DFT results

We ran GGA-PBEsol on a (001)-oriented slab of WCr2 (about 13 Å thick, with Mn for the outermost Cr) and found that its near-Fermi-level density of states (DOS, window half-width ≈ 0.2 eV) is 0.807 states/eV per atom. We ran HSE on the (11-20) surface of Pt2Al3 (space group P-3m1) (8.4 Å film) and found that its near-Fermi-level density of states (DOS, window half-width ≈ 0.2 eV) is 0.201 states/eV per atom. When a (100)-oriented surface of Y2Pt2Bi (space group P4/mbm, tetragonal) (7.9 Å film) is calculated with BEEF-vdW (remark: doubtful), the near-Fermi-level density of states (DOS, window half-width ≈ 0.2 eV) is 0.418 states/eV per atom. We ran r²SCAN on a (110)-oriented slab of ScAuAg (about 7 Å thick, with Cu for the outermost Ag) and found that its near-Fermi-level density of states (DOS, window half-width ≈ 0.2 eV) is 0.646 states/eV per atom. We ran WC on a (100)-oriented surface of ScPtCu (space group I4mm, tetragonal) (8.4 Å film) and found that its near-Fermi-level density of states (DOS, window half-width ≈ 0.2 eV) is 0.473 states/eV per atom. When a (11-20)-oriented surface of TaVMoC2 (space group R3m, rhombohedral) (4.5 Å film) is calculated with r²SCAN, the near-Fermi-level density of states (DOS, window half-width ≈ 0.2 eV) is 0.573 states/eV per atom. When a (110)-oriented surface of HfIrSn (space group F-43m, cubic) (4.5 Å film) is calculated with GGA-PBEsol, the near-Fermi-level density of states (DOS, window half-width ≈ 0.2 eV) is 1.334 states/eV per atom. We ran r²SCAN on a (11-20)-oriented surface of InSn3 (space group P-6m2, hexagonal) (6.6 Å film) (remark: doubtful: the k-mesh, or the interpolation on it, may be too coarse) and found that its near-Fermi-level density of states (DOS, window half-width ≈ 0.2 eV) is 0.351 states/eV per atom. We ran r²SCAN on a (001)-oriented surface of W4AlSe8 (space group F-43m, cubic) (10.1 Å film) and found that its near-Fermi-level density of states (DOS, window half-width ≈ 0.2 eV) is 0.357 states/eV per atom. We ran WC on a (110)-oriented surface of Y2CuTe (space group Cmcm, orthorhombic) (7.9 Å film) and found that its near-Fermi-level density of states (DOS, window half-width ≈ 0.2 eV) is 1.066 states/eV per atom. We ran r²SCAN on a (110)-oriented surface of Y3Cu4Zn2 (space group C2/m, monoclinic) (7.8 Å film) and found that its near-Fermi-level density of states (DOS, window half-width ≈ 0.2 eV) is 0.801 states/eV per atom. We ran HSE on a (001)-oriented slab of SrPtIn (about 14 Å thick (on the ordered crystal's own axes), with Au for the outermost Pt) and found that its near-Fermi-level density of states (DOS, window half-width ≈ 0.2 eV) is 0.471 states/eV per atom.